monoclinic Sb₂O₅ (C2/c) was studied in r2SCAN+rVV10, where its density equals 6.73 g/cm^3, its ΔE vs. competing phases equals -137 meV per atom and its atomization energy per atom equals 4.33 eV atom⁻¹. In the lab, it shows a density of 6.7 g/cm³ and a cohesive energy of 4.2 eV per atom.

Within r2SCAN meta-GGA, hexagonal FeNiGe (P6̄2m) is found to have a modulus of rigidity (G) of 65 GPa and a Young's modulus of elasticity of 172 GPa.

Within r2SCAN meta-GGA, tetragonal ordered Na₁.₅Li₀.₅O (P4₂/mnm) is found to have a mean atomic volume of 14.3 Å3/atom.

rhombohedral GdRh₃Te₆ (R3̄) was studied in r2SCAN+rVV10, where its density equals 7.59 g/cm^3, its ΔE vs. competing phases equals 70 meV per atom and its atomization energy per atom equals 4.36 eV atom⁻¹.

Within DFT (PBE), spinel Ni₂GeO₄ is found to have a net spin moment of 0.00 Bohr magnetons per atom.

RbAcSiSe4 (P21) was studied in r2SCAN+rVV10, where its mean atomic volume equals 30.7 Å3/atom.

monoclinic Cs₂TlSrBr₅ (Pm) was studied in r2SCAN meta-GGA, where its calculated band-gap energy equals 3.96 eV.

Within DFT (PBE), BaPt2Si2 (P4/nmm) is found to have a net spin moment of 0.00 Bohr magnetons per atom.

orthorhombic ordered CaSe₀.₂₅S₀.₇₅ (Cmmm) was studied in r2SCAN meta-GGA, where its formation energy equals -2.42 eV atom⁻¹.

Within r2SCAN meta-GGA, TiCrAs2 (P-3m1) is found to have a maximum local magnetic moment of 2.89 Bohr magnetons, a magnetisation μ0M of 0.00 T, a magnitude of the spin polarisation P at the Fermi energy of 0.0 % and an energy of the lowest non-ferromagnetic order relative to the ferromagnetic state of -35 meV per magnetic atom.

tetragonal CoCrO₄ (I4̄) was studied in r2SCAN meta-GGA, where its maximum local magnetic moment equals 2.35 Bohr magnetons, its magnetisation μ0M equals 0.00 T and its energy of the lowest non-ferromagnetic order relative to the ferromagnetic state equals -8 meV per magnetic atom.

Within DFT (PBE), cubic Ba₂CaSeO₆ (Fm3̄m) is found to have a mean atomic volume of 14.2 Å3/atom.

Within r2SCAN+U, monoclinic LiFeO₂ (P2₁) is found to have a maximum local magnetic moment of 3.72 Bohr magnetons, a magnetisation μ0M of 0.00 T and an energy of the lowest non-ferromagnetic order relative to the ferromagnetic state of -261.6 meV per magnetic atom. When LiFeO2 (tetragonal, I41/amd) is measured, the ordered moment is 4.5 μB (for Fe, 77 K).

VBr2 (Fd-3m) was studied in r2SCAN+U+rVV10, where its density equals 4.57 g/cm^3 and its ΔE vs. competing phases equals -219 meV per atom. Measurements on VBr2 (P-3m1) find a density of 4.52 g/cm³ (298 K).

Within r2SCAN meta-GGA, cubic Sr₂CoTaO₆ (Fm3̄m) is found to have a net spin moment of 0.00 Bohr magnetons per atom.

Within r2SCAN meta-GGA, hexagonal Sr₂ZrGeO₆ (P6₃/mmc) is found to have a formation energy of -3.02 eV atom⁻¹.